{"formula": "wurtzite BeO", "sg": "P63mc", "case": "B on O's site, charge -3, no free-carrier scattering, averaged over directions", "xc": "r2SCAN + T-matrix and Boltzmann transport", "remark": "this method missed its lab check on dopants that give free carriers; the defect's scattering is probably a little low", "kL (300 K, defect conc. 1e17 cm⁻³) [W/(m·K)]": 353, "phonon heat conductivity for 1 × 10¹⁸ defects per cubic centimetre at 300 K [W/(m·K)]": 345, "phononic thermal conductivity at 300 K with 1 × 10¹⁹ defects per cubic centimetre [W/(m·K)]": 285, "lattice thermal conductivity at 300 K for a defect concentration of 1 × 10²⁰ cm⁻³ [W/(m·K)]": 136, "phonon heat conductivity for 1 × 10²¹ defects per cubic centimeter at 300 K [W/(m·K)]": 47.0}
{"formula": "amorphous In-Ga-Zn-O (In:Ga:Zn = 1:4:1)", "case": "Ga atom (bonded to 4 O; 3.43 Å from the defect) at interstitial H (charge -1; as a hydroxyl; nearest metals Ga at 2.3 Å, Zn at 2.6 Å, Ga at 2.6 Å, In at 2.8 Å and Zn at 2.9 Å)", "xc": "HSE06 on r2SCAN geometries", "remark": "such values missed their lab check; a learned potential made the glass; metals trap two of the electrons, and in HSE06 such forms are almost never as stable as charge +1; includes a lasting rearrangement of the glass", "⁷¹Ga quadrupolar coupling constant C_Q [MHz]": -13.7}
{"formula": "reaction 22 TiSi(s) + Ti(C6H6)2(g) → 11 TiSi2(s) + 12 TiC(s) + 6 H2(g)", "xc": "r2SCAN+rVV10//rev-vdW-DF2", "remark": "this method missed its lab check, putting depositions too far uphill", "ΔEel for the reaction [eV]": -7.01, "Gibbs free energy change at 200 °C for gaseous reactants and products each at 1 bar [eV]": -11.31, "Gibbs free energy change at 300 °C for gaseous reactants and products each at 1 bar [eV]": -11.89, "Gibbs free energy change at 400 °C for gaseous reactants and products each at 1 bar [eV]": -12.47}
{"formula": "a single Pb adatom on monolayer 1T-SnS2", "xc": "transition-state theory on rev-vdW-DF2 with r2SCAN+rVV10's prefactor", "remark": "the same calculation in r2SCAN+rVV10 missed its lab check on barriers", "single-path hopping rate in the most favourable direction at 25 °C [s⁻¹]": 2.6e+07, "single-path hopping rate in the most favourable direction at 100 °C [s⁻¹]": 2.6e+08, "single-path hopping rate in the most favourable direction at 250 °C [s⁻¹]": 3.7e+09, "single-path hopping rate in the most favourable direction at 400 °C [s⁻¹]": 1.6e+10}
{"formula": "the aqueous cleavage of the Si-Si bond of SiF3-SiH3 (a cluster model of silicon) by acid hydrolysis with H3O⁺", "case": "3 further explicit waters, etchant at 1 mol/L, associative path", "xc": "ωB97M-V/C-PCM//B3LYP-D4", "remark": "this method missed its lab check; probably too high, as the hydronium must stay beside the bond", "Δ‡G at 25 °C (greatest increase from the reactants or any preceding local minimum) [kJ mol⁻¹]": 202.8, "lg(k/s⁻¹) per bond from Eyring theory at 25 °C and c(etchant) = 1 mol/L": -22.7}
{"formula": "cubic zirconium(IV) carbide", "sg": "Fm-3m, no. 225", "case": "Bi diffusing by the vacancy mechanism, on the C sublattice, in a pair with one C vacancy", "xc": "RPBE on r2SCAN geometries", "remark": "not checked against measurements; activation energies built on it missed their lab check", "3D migration barrier [eV]": 3.30, "energy of the highest solute–vacancy exchange transition state above the lowest-energy solute–vacancy pair [eV]": 2.50}
{"formula": "Si dangling bond (backed by two Si and one Ge) with N in place of the Si near the interface of SiO2 on Si0.75Ge0.25(110) strained to Si", "case": "within Si₀.₇₅Ge₀.₂₅, 0.9 Å from interface no. 2", "xc": "HISS", "remark": "one site in one model; shallow levels aren't counted", "lowest-energy charge state over the entire Si₀.₇₅Ge₀.₂₅ bandgap [e]": 0.00}
{"formula": "the gas-phase silylation SiH2I2 + SiHCl3 → SiH2ISiCl3 + HI", "xc": "PBE0-D3(BJ)//ωB97X-D3(BJ)", "remark": "not checked against measurements", "ΔH‡(298 K) relative to separated reactants on the singlet surface [kJ mol⁻¹]": 203.6}
{"formula": "hydrogen-passivated Ge(100)-2×1 surface with one hydrogen atom on each dimer atom", "case": "etch step (*Ge)2(*GeH)GeH + N2O(g) → (*Ge)2GeH-O-*GeH + N2(g) (N2O inserting O into the Ge-Ge dimer bond), 1.28 nm² surface cell", "xc": "r2SCAN+rVV10", "transition-state Ge-O distance, shorter of the two bonds made [angstrom]": 2.34, "Ge···O distance in the TS, longer of the two bonds that form [angstrom]": 3.53, "scissile Ge–Ge bond length in the transition-state geometry [angstrom]": 3.07, "scissile O–N bond length in the transition structure [angstrom]": 1.23, "lower limit for the imaginary reaction-coordinate frequency of the activated complex [cm^-1]": 267}
{"formula": "gallium vacancy near the interface of Al₂SiO₅ with the (0001) surface of GaN", "case": "3.5 Å inside GaN from its Ga-polar (0001) interface with Al₂SiO₅ (interface 1), bonded to 4 N", "xc": "HSE06", "remark": "one site in one model; a metastable level; this method missed its lab check", "thermodynamic charge-state transition energy (0/-1) from the valence band top of GaN [eV]": 1.53, "EC − Et (0/-1, GaN) [eV]": 1.68, "(0/-1) charge transition level above the a-Al₂SiO₅ VBM [eV]": 2.32, "separation between the amorphous Al₂SiO₅ conduction-band edge and the 0/-1 trap level, EC − Et [eV]": 3.40, "thermodynamic charge-state transition energy (-1/-2) from the valence band top of GaN [eV]": 1.87, "EC − Et (-1/-2, GaN) [eV]": 1.34}
{"formula": "oxidative addition PtCl₂(CO)₂(g) + PH₃(g) → PtH(PH₂)Cl₂(CO)₂(g)", "xc": "ωB97X-D3(BJ)", "Hirshfeld atomic charge on platinum in reactant 1 [e]": 0.33, "P–H bond length (reacting bond, second reactant) [angstrom]": 1.42, "Mayer bond order of the reacting P-H bond in the second reactant": 0.98, "q_Hirshfeld(P) in reactant 2 [e]": 0.02}
{"formula": "hexagonal tantalum(III) nitride", "sg": "P-62m, no. 189", "case": "Al substitutional on N, chemical potentials bounded by the elemental phases or spontaneous vacancy formation, competing compounds not considered", "xc": "r²SCAN", "remark": "not checked against measurements; may not be converged with the cell's size", "defect formation energy of dissolved Al, Ta-rich chemical potentials, bulk Al reference [eV]": 6.44, "defect formation energy of dissolved Al, N-rich chemical potentials, bulk Al reference [eV]": 9.14}
{"formula": "heavily Mg-doped GaAlAs₂ (P-4m2) with 3.12% substitution on the Al sublattice (3.4×10²⁰ cm⁻³)", "case": "ordered alloy, periodically repeated neutral dopants, lattice constants fixed at the undoped r2SCAN values, no SOC", "xc": "LAK on r2SCAN geometries", "remark": "not checked against measurements", "band velocity renormalization v/v_undoped at the Fermi surface (corrected for Brillouin-zone folding)": 0.94, "Bloch character of the unfolded band at the Fermi energy [%]": 89, "fraction of the band's weight on magnesium at the Fermi surface [%]": 0.7, "projection of the pristine host band onto the atom the dopant replaces, at the Fermi surface [%]": 0.3}
{"formula": "CH₃C(CH₃)OH(ads) → CH₃C(CH₂)OH(ads) + H(ads) on the Pt(111) surface", "xc": "r2SCAN+rVV10//rev-vdW-DF2", "remark": "the same calculation in rev-vdW-DF2 missed its lab check", "intrinsic activation energy of the surface step, from the adsorbed reactant [eV]": 0.65}
{"formula": "fourth transition state in the aqueous cleavage of the Ti-O bond of Ti(OH)F2-OTi(OH)3 (a cluster model of TiO2) by H2O2 (keeping its O-O bond)", "case": "3 further explicit waters, etchant at 1 mol/L, a path on which the metal first binds the new group; at this point: Ti-O breaks", "xc": "B3LYP-D4/C-PCM", "Ti–O distance to the leaving group [angstrom]": 2.872, "imaginary frequency magnitude [cm^-1]": 67}
{"formula": "β-Ga2O3", "sg": "C2/m", "case": "Li on Ga's site next to Zr on Ga's site, charge -1, on the Ga site with 6 O at 1.94 to 2.07 Å, atom: O with 1 Ga at 1.81 Å, 1 Zr at 1.94 Å and 1 Li at 2.14 Å, 1.9 Å from the defect", "xc": "r²SCAN", "ground-state Bader charge of O [e]": -1.28, "O Bader charge variation ΔQ with respect to the perfect lattice [e]": 0.02}
{"formula": "polar orthorhombic (Pca21) ZrO₂ with Y on 3.12% of the cation sites and Cl on 1.56% of the anion sites", "case": "unstressed, one Zr₃₁YO₆₃Cl SQS, +P to −P along the lowest unconstrained path located, 32 f.u. switched", "xc": "r2SCAN+rVV10", "remark": "not checked against measurements", "ferroelectric switching barrier [meV per formula unit]": 42.0}
{"formula": "second reaction intermediate for cleavage of the Si–N bond in Si(NH₂)₂(OH)-NHSiH₃ (silicon nitride cluster model) by HF₂⁻ in aqueous solution", "case": "2 further explicit waters, etchant at 1 mol/L, associative path; at this point: adduct", "xc": "B3LYP-D4/C-PCM", "Si–N distance to the leaving group [angstrom]": 1.853}
{"formula": "4H-SiC(0001), with one OH on each top Si atom", "case": "band of the Si-O stretch of OH bonded to Si (the higher in wavenumber of 2 such; one mode per cell) at the reacting site before the step O-H* + HfCl4 → O-HfCl3* + HCl, 1.0 nm² cell", "xc": "r2SCAN+rVV10", "remark": "not checked against measurements; an idealized termination", "infrared intensity I⊥ (per cell, field perpendicular to the surface plane) [km/mol]": 360}
{"formula": "hydroxylated monoclinic HfO2(-111), with 2.3 terminal OH and 2.3 bridging OH per nm²", "case": "reaction OH* + CF3COOH → O2CCF3* + H2O (surface group's replacement), 1.31 nm² cell", "xc": "ωB97M-V//r2SCAN+rVV10", "remark": "not checked against measurements; a barrierless path may exist; a higher saddle may lie on the way; the saddle covers only a later part of the step; the saddle covers only part of the step; the saddle may be that of another motion", "reverse barrier from the adsorbed products [eV]": 0.31}
{"formula": "reactant complex of the gas-phase protolysis ScCp3 + CH3OH → Sc(CH3O)Cp2 + CpH", "case": "in the singlet electronic state", "xc": "ωB97X-D3(BJ)", "ΔS(298 K, 1 bar) relative to separated reactants [J/(mol K)]": -156.3, "total Hirshfeld charge of the reactant 1 fragment [e]": -0.13}
{"formula": "aqueous SiH₂(OH)-H + H2O reaction (Si-H cleavage)", "case": "extra explicit H2O: 3, medium: pure water, mechanism: associative", "xc": "PBE0-D3(BJ)/SMD//B3LYP-D4", "remark": "this method missed its lab check", "ΔGRC relative to isolated reactants (T = 25 °C) [kJ mol⁻¹]": 7.0, "Gibbs free energy of the intermediate (adduct) relative to the separated reactants at 25 °C [kJ mol⁻¹]": 85.8, "G_rel of the second TS (Si–H bond rupture with H transfer, 25 °C, zero at the isolated reactants) [kJ mol⁻¹]": 94.5, "Gibbs free energy of the product complex relative to the separated reactants at 25 °C [kJ mol⁻¹]": -68.3}
{"formula": "CoCp(CO)2 adsorbed on chlorinated rutile TiO2(110), with 2.6 terminal Cl and 2.6 bridging Cl per nm²", "case": "non-dissociative adsorption, θ = 0.87 nm⁻²", "xc": "ωB97M-V//r2SCAN+rVV10", "remark": "not checked against measurements; depends on the slab's thickness", "E_ads (negative for stable adsorption) [eV]": -1.09}
{"formula": "adsorbed cyclic CH₂CH₂CH₂CHCH on the RuAl(110) surface exposing both Al and Ru", "xc": "RPBE//rev-vdW-DF2", "remark": "the same calculation in rev-vdW-DF2 missed its lab check", "adsorption energy (negative values indicate binding) [eV]": -0.28, "energy of formation from CH₄(g) and H₂(g) [eV]": 5.09}